GGA-PBEsol run on NbCo2 (space group Fd-3m, No. 227), biaxially strained by -1% in the (111) plane finished: density of states N(E) averaged over approximately EF ± 0.2 eV = 1.522 states/eV per atom, energy difference ΔE with respect to the unstrained lattice = 4.110 meV atom⁻¹, direction-averaged in-plane stress σip (positive for tension) = -5.258 GPa
rSCAN run on Ta2Se5 (space group Cmmm, No. 65) finished: density of states N(E) averaged over approximately EF ± 0.2 eV = 0.575 states/eV per atom
LDA run on HfTiVN3 (space group P3m1, No. 156), at 4 GPa finished: density of states N(E) averaged over approximately EF ± 0.2 eV = 0.488 states/eV per atom
r²SCAN+rVV10 run on alpha′-CoFe finished: density of states N(E) averaged over approximately EF ± 0.2 eV = 0.350 states/eV per atom, average vF = 6.546 10⁵ m/s, electron spin polarization in an energy window around EF = -26.55 %, largest atomic spin magnetic moment = 3.028 Bohr magnetons; vs measured: ordered moment 2.9 μB (for Fe, ordered alloy, neutron diffraction and magnetometer)
GGA-PBEsol run on SbAlPAs (space group P3m1, No. 156) finished: density of states N(E) averaged over approximately EF ± 0.2 eV = 0.214 states/eV per atom, average vF = 4.986 10⁵ m/s
LDA (VWN) run on Mg2Ni (space group I4/mcm, No. 140) (remark: doubtful) finished: density of states N(E) averaged over approximately EF ± 0.2 eV = 0.341 states/eV per atom
GGA-PBE run on PtAu (space group P-6m2, No. 187) (remark: doubtful) finished: density of states N(E) averaged over approximately EF ± 0.2 eV = 0.525 states/eV per atom
GGA-PBE run on CuBi (space group Fm-3m, No. 225) finished: density of states N(E) averaged over approximately EF ± 0.2 eV = 0.454 states/eV per atom, average vF = 12.06 10⁵ m/s
GGA-PBE run on Hf2NbN3 (space group P-3m1, No. 164), lattice fixed to that of Hf2ZrN3 finished: density of states N(E) averaged over approximately EF ± 0.2 eV = 0.341 states/eV per atom, unscreened plasma energy averaged over polarisation directions = 7.631 eV, basal-plane Drude plasma energy ħω_p = 8.079 eV, c-axis Drude plasma frequency = 6.643 eV, directionally averaged resistivity–mean free path product = 7.494 10⁻¹⁶ Ω m², (ρλ)_ab = 6.583 10⁻¹⁶ Ω m²
GGA-PBEsol run on bcc Na finished: density of states N(E) averaged over approximately EF ± 0.2 eV = 0.456 states/eV per atom, average vF = 10.68 10⁵ m/s, GH = 2.77 GPa, isotropic Young's modulus in the Voigt–Reuss–Hill (VRH) scheme = 7.44 GPa, C11 = 8.88 GPa, C12 = 7.54 GPa; vs measured: shear modulus 2.53 GPa (bcc, 298 K), Young's modulus 6.79 GPa (bcc), C11 7 GPa (single crystal, 300 K), C12 6.33 GPa (bcc)
GGA-PBEsol run on AgCu2Sb (space group F-43m, No. 216), at 4 GPa finished: density of states N(E) averaged over approximately EF ± 0.2 eV = 0.327 states/eV per atom, average vF = 6.252 10⁵ m/s
r²SCAN run on MoReS3Se (space group P3m1, No. 156), biaxially strained by -3% in the (0001) plane finished: density of states N(E) averaged over approximately EF ± 0.2 eV = 0.252 states/eV per atom
GGA-PBE run on LiYTa (space group P63/mmc), on the lattice of LiScTa finished: density of states N(E) averaged over approximately EF ± 0.2 eV = 1.163 states/eV per atom
GGA-PBEsol run on ordered GaAs0.25Sb0.75 (space group P-43m, No. 215) (remark: doubtful) finished: density of states N(E) averaged over approximately EF ± 0.2 eV = 0.023 states/eV per atom
AM05 run on TaPbS2 (space group P63/mmc) (remark: doubtful) finished: density of states N(E) averaged over approximately EF ± 0.2 eV = 0.364 states/eV per atom
GGA-PBEsol run on PtPdTe4 (space group C2/m), +1.6% biaxial strain in the (001) plane finished: density of states N(E) averaged over approximately EF ± 0.2 eV = 0.459 states/eV per atom, energy difference ΔE with respect to the unstrained lattice = 3.651 meV atom⁻¹, direction-averaged in-plane stress σip (positive for tension) = 1.463 GPa
GGA-PBE run on TiN, lattice fixed to that of TiC finished: density of states N(E) averaged over approximately EF ± 0.2 eV = 0.465 states/eV per atom, average vF = 6.544 10⁵ m/s, GH = 156.7 GPa, isotropic Young's modulus in the Voigt–Reuss–Hill (VRH) scheme = 377.7 GPa, C11 = 431.9 GPa, C12 = 104.6 GPa; vs measured: unstrained TiN (Fm-3m): Young's modulus 440 GPa; unstrained TiN (cubic, Fm-3m): shear modulus 192 GPa, C11 625 GPa, C12 165 GPa
MS2 run on Sr2PdZnSi6 (space group Cm, No. 8) finished: density of states N(E) averaged over approximately EF ± 0.2 eV = 0.220 states/eV per atom
GGA-PBEsol run on TiSSe, freestanding sheet finished: density of states N(E) averaged over approximately EF ± 0.2 eV = 0.269 states/eV per atom
GGA-PBE run on SrTi2ZrO6 (space group P4/mmm, No. 123), at 4 GPa finished: density of states N(E) averaged over approximately EF ± 0.2 eV = 0.505 states/eV per atom, electron spin polarization in an energy window around EF = 6.66 %
r²SCAN run on Hf3C2 (space group P63/mmc, No. 194), at 8 GPa finished: density of states N(E) averaged over approximately EF ± 0.2 eV = 0.208 states/eV per atom
GGA-PBEsol run on Sr2WMoO6 (space group Fm-3m, No. 225) finished: density of states N(E) averaged over approximately EF ± 0.2 eV = 0.334 states/eV per atom
LDA run on MoVS4 (space group P-6m2, No. 187), biaxially strained by +2% in the (0001) plane finished: density of states N(E) averaged over approximately EF ± 0.2 eV = 0.448 states/eV per atom, electron spin polarization in an energy window around EF = -30.19 %, largest atomic spin magnetic moment = 0.486 Bohr magnetons
LDA run on InAlPSb (space group P3m1, No. 156) finished: density of states N(E) averaged over approximately EF ± 0.2 eV = 0.085 states/eV per atom
GGA-PBE run on InBAs2 (space group P3m1, No. 156) finished: density of states N(E) averaged over approximately EF ± 0.2 eV = 0.168 states/eV per atom
GGA-PBE run on ordered In0.5Ga0.5 (space group R-3m, No. 166) (remark: doubtful) finished: density of states N(E) averaged over approximately EF ± 0.2 eV = 0.364 states/eV per atom
LDA run on Sr2TiBiO6 (space group P4/mmm) finished: density of states N(E) averaged over approximately EF ± 0.2 eV = 0.092 states/eV per atom, GH = 78.48 GPa, isotropic Young's modulus in the Voigt–Reuss–Hill (VRH) scheme = 202.5 GPa, C11 = 269.0 GPa, C12 = 135.7 GPa, C13 = 82.41 GPa
rSCAN run on In2GaSe2S2 (space group P3m1, No. 156) finished: density of states N(E) averaged over approximately EF ± 0.2 eV = 0.429 states/eV per atom
PBE+D3(BJ) run on AuAsPF (space group P3m1), on the lattice of AuSbPF finished: density of states N(E) averaged over approximately EF ± 0.2 eV = 0.643 states/eV per atom, average vF = 3.306 10⁵ m/s
LDA run on ordered ZnSe0.2Te0.8 (space group C2/m, No. 12) finished: density of states N(E) averaged over approximately EF ± 0.2 eV = 0.363 states/eV per atom
r²SCAN run on Ru5GeSi4 (space group R-3m), +3.6% shear strain between [1-100] and [11-20] finished: density of states N(E) averaged over approximately EF ± 0.2 eV = 0.137 states/eV per atom, energy difference ΔE with respect to the unstrained lattice = 5.613 meV atom⁻¹, shearing stress (τ) = 4.006 GPa
GGA-PBEsol run on CuSbF4 (space group Cmmm, No. 65) (remark: doubtful) finished: density of states N(E) averaged over approximately EF ± 0.2 eV = 0.372 states/eV per atom